Computed values

1. MoS3TaTe (space group Pm), nitrogen at the sulfur position (N_S) (site 1 of 6), 1 out of 12: vdW-DF3-opt2 energy of substitution 1.82 eV
2. PtRuW2 (space group I4/mmm), neutral platinum on the tungsten site (Pt_W), supercell size: 32 atoms: HSE06 density of states within about 0.4 eV of the Fermi energy 0.358 states/eV per atom